Calculated properties

Q: What does r²SCAN molecular dynamics give for the recoil ejection of Pt from the surface of adsorbate-free Pt(100) (recoil atom: outermost Pt, Pt–Pt bonds to surface: 8, direction: outward normal, recoil energy: 7.418 eV, cell area: 1.23 nm², temperature: 0 K, trajectories: 1)?
A: The pull-back force on Pt at 21.64 fs is 1.82 eV/Å, the pull-back force on Pt at 39.55 fs is 2.18 eV/Å, the pull-back force on Pt at 63.12 fs is 2.63 eV/Å, the pull-back force on Pt at 85.58 fs is 2.64 eV/Å, the pull-back force on Pt at 118.26 fs is 2.26 eV/Å and the pull-back force on Pt at 160.26 fs is 1.39 eV/Å.